Simulation summary

crystal, symmetry, functional, result
SnGeSTe, R3m, DFT-PBEsol, calculated E_g 0.17 eV
Al2Ga2P3N, Fmm2, PET-OMat-S (machine-learned potential), arithmetic mean of the Voigt and Reuss shear moduli 54.91 GPa; Young's modulus (Voigt–Reuss–Hill average) 137.6 GPa; highest Γ-point phonon frequency of the simulation cell 593.5 cm-1; excess enthalpy over a mechanical mixture of P-4m2 GaAlP2 and P-4m2 GaAlN2 102.1 meV/atom